Calculated properties

Formula, Space group, System, Theory, Remark, Result
WCr3Al2C2, P3m1, "(11-20) face, slab thickness = 7.2 Å", PET-OMat-S (machine-learned potential), -, surface formation energy 2.53 J/m²
SrMg2AuGa, I4mm, "(1 0 0) face, slab thickness = 8.9 Å", optB88-vdW, -, WF 3.60 eV
MgCd4S2Te3, R3m, -, PET-OMAD-S+D3(BJ) (machine-learned potential), without LO-TO splitting, highest optical phonon frequency at Γ 371 1/cm
Cu2SnP2, P-3m1, "(11-20) face, slab thickness = 3.8 Å", r²SCAN, -, density of states N(E) averaged over approximately EF ± 0.2 eV 0.579 states/eV per atom
Al4C2SSe, I-4, "Cl-on-Se substitution, 1 out of 8", HSE, -, calculated largest energy gap near the Fermi level 2.200 eV; calculated gap between the highest occupied and lowest unoccupied levels 0.000 eV
TlGeVCl6, P312, "neutral interstitial H atom, 27-atom simulation cell", r²SCAN, -, total spin magnetic moment of the cell 7 μB; largest local magnetic moment (spin contribution) 2.258 μB
SrAgCrTe3, P21/m, "(0 1 0) face, slab thickness = 8.4 Å", r²SCAN, -, CBM depth below vacuum 4.51 eV
Zr2PtNi3Si4, P-4m2, "neutral Si-on-Pt antisite, supercell size: 40 atoms, reference: pure elements", MACE-MPA-0 (machine-learned potential), -, formation enthalpy 1.77 eV
La2Fe2In, P4/mbm, "Ag-on-In substitution, 1 out of 6", PET-OMat-S (machine-learned potential), -, substitutional energy 0.63 eV
Sb4S2SeTe3, Cm, "two-dimensional crystal, 1 ML", rVV10, -, cleavage energy Ecl 0.46 J/m²
ordered In0.5Ga0.5As, P-4m2, "(1 0 0) face, slab thickness = 18.7 Å", HSE, -, CBM depth below vacuum 4.09 eV
two-layer pseudowollastonite (CaSiO3), -, "vanadium-on-Si substitution (site 1 of 2), 1 out of 6", RS-DDH, -, calculated largest energy gap near the Fermi level 6.022 eV; calculated gap between the highest occupied and lowest unoccupied levels 6.022 eV; total spin magnetic moment of the cell 1 μB; largest local magnetic moment (spin contribution) 0.780 μB
Ta2NbRu, Fm-3m, "neutral Ru-site vacancy, supercell size: 32 atoms, reference: pure elements", rev-vdW-DF2, doubtful: it includes the strain energy of another functional's geometry, formation enthalpy 4.79 eV
YNbSn, P4/nmm, "(1 0 0) face, slab thickness = 4.2 Å", rev-vdW-DF2, doubtful: it includes the strain energy of another functional's geometry, surface formation energy 1.57 J/m²
HgSnAs2, I-42d, -, r²SCAN+rVV10, -, calculated gap between the highest occupied and lowest unoccupied levels 0.024 eV
MgLa2, Cmcm, "(1 0 0) face, slab thickness = 3.8 Å", HSE12s, -, calculated Eg 0.00 eV